formula & space group & theory & reflectance at 450 nm [%] & reflectance at 550 nm [%] & reflectance at 633 nm [%] & reflectance at 650 nm [%] \\
\hline
TaNiP$_{8}$ & P$\bar{3}$1c, #163 & r2SCAN & 46 & 50 & 51 & 51 \\
Li$_{9}$Al$_{4}$Sn$_{5}$ & P$\bar{3}$m1, #164 & r2SCAN & 66 & 59 & 52 & 52 \\